First-principles data

DFT-HSE06 predicts that C9H8O2S [P21] has a calculated Eg (direct) of 4.34 eV and a calculated band gap with SOC of 4.28 eV.

r2SCAN+rVV10 gives NaLiThBr6 [#163] an electron density-of-states effective mass of 37 m_0, a Nc at room temperature of 5.6e+21 cm⁻³, an energy offset of the second conduction band from the first of 0.00 eV, a hole effective mass of 5.1 m_0, a mdh* of 14 m_0 and an effective DOS Nv (T = 300 K) of 1.4e+21 cm⁻³.

r2SCAN+rVV10 gives Na3CuSe2 [#167] a magnitude of the Cu quadrupole coupling constant of 52.8 MHz, a highest pure quadrupole resonance frequency of copper of 26.4 MHz, a Vzz at the Se nucleus of 9.41 ×10²¹ V/m² and a (Vxx − Vyy)/Vzz at the Se site of 0.00.

r2SCAN+rVV10 gives CaLa2O2 [#139] an atomic volume of 30.0 Å^3/atom.

DFT-r2SCAN gives TaRu6Ga5 [Cmmm] a 450 nm reflectance of 46 %, a 550 nm reflectance of 44 %, a 633 nm reflectance of 38 % and a 650 nm reflectance of 37 %.

DFT-r2SCAN predicts that La6CoNi3 [#14] has a calculated band gap Eg of 0.00 eV.

DFT-r2SCAN predicts that RbC2AsO6 [C2/c] has a formation energy from the elements of -1.45 eV per atom.

DFT-r2SCAN predicts that Ta5W2 [#166] has a number of electrons in occupied 5d states per Ta atom of 4.0, a mean energy of the filled tantalum 5d states measured from the Fermi level of -1.95 eV, a number of electrons in occupied 5d states per W atom of 5.0 and a mean energy of the filled tungsten 5d states measured from the Fermi level of -1.97 eV.

DFT-r2SCAN predicts that Ca2Pt6B [#225] has a formation energy from the elements of -0.81 eV per atom.

r2SCAN+rVV10 gives HgTeI [#12] a mdh* of 1.1 m_0, an effective DOS Nv (T = 300 K) of 3e+19 cm⁻³ and an energy separation between the two highest valence bands of 0.72 eV.

r2SCAN+U predicts that Li3Ni(PO4)2 [#12] has a density of states at the Fermi energy of 0.19 per eV per atom.

DFT-r2SCAN gives Hf4ZnC2N [#166] a L* of 73, a CIELAB a* of 3, a CIE 1976 b* coordinate of -3 and a CIELAB chroma C* of 4.

DFT-r2SCAN predicts that Sc3Ir5B2 [#127] has a density of states at the Fermi level with spin-orbit coupling of 0.13 per eV per atom and an atomization energy per atom with SOC of 6.58 eV per atom.

DFT-HSE06 gives Ba2PdThO6 [Fm-3m] a calculated Eg (direct) of 3.55 eV, a calculated band gap with SOC of 3.47 eV and a calculated Eg^dir (with SOC) of 3.47 eV.

r2SCAN+U predicts that Ba2Fe3HP6O22 [#2] has a conduction-band effective mass of 44.00 m_0.

r2SCAN+U gives Y2FePuO8 [Cmmm] an effective hole mass parallel to a of 1.8 m_0, an effective mass of holes in the c direction of 3.9 m_0 and an effective mass of holes in the b direction of 14 m_0.

DFT-r2SCAN predicts that Sr2RhAl2 [#166] has a number of electrons in occupied 4d states per Rh atom of 8.6, a mean energy of the filled rhodium 4d states measured from the Fermi level of -2.65 eV, a number of electrons in occupied 3p states per Al atom of 2.5 and a mean energy of the filled aluminum 3p states measured from the Fermi level of -2.69 eV.

r2SCAN+rVV10 gives LaZrSb [#129] an interband imaginary permittivity ε″ at 0.5 eV of 22, an interband imaginary permittivity ε″ at 0.75 eV of 25, an interband imaginary permittivity ε″ at 1 eV of 23, an interband imaginary permittivity ε″ at 1.25 eV of 22, an interband imaginary permittivity ε″ at 1.5 eV of 15 and an interband imaginary permittivity ε″ at 2 eV of 13.

DFT-r2SCAN gives GdPu2H8 [#71] a number of electrons in occupied 5f states per Pu atom of 5.5, a mean energy of the filled plutonium 5f states measured from the Fermi level of -1.24 eV, a number of electrons in occupied 1s states per H atom of 1.0 and a mean energy of the filled hydrogen 1s states measured from the Fermi level of -5.01 eV.

DFT-r2SCAN gives Sc(SeO3)(OH) [#2] a number of electrons in occupied 2p states per O atom of 4.9 and a mean energy of the filled oxygen 2p states measured from the valence band edge of -2.48 eV.

DFT-r2SCAN predicts that Gd2GeO4(CO3) [#2] has a splitting between the lowest CB and the next like-spin CB of 0.00 eV, a hole effective mass of 6.6 m_0, a mdh* of 7.6 m_0, an effective DOS Nv (T = 300 K) of 5.2e+20 cm⁻³ and a splitting between the top valence band and the next same-spin band of 0.17 eV.

DFT-r2SCAN gives SrSn4 [#74] a Sr 4d PDOS at EF (states/eV/Sr atom) of 0.29, a Sn 5s PDOS at EF (states/eV/Sn atom) of 0.073 and a Sn 5p PDOS at EF (states/eV/Sn atom) of 0.38.

DFT-r2SCAN gives MgAg2Au8 [#12] a mean imaginary part of the interband dielectric function from 800 to 2500 nm of 41.

r2SCAN+U predicts that La2NiRhO6 [P21/c] has an electron effective mass along the b axis of 8.1 m_0 and an electron effective mass along a direction 2° from [001] of 14 m_0.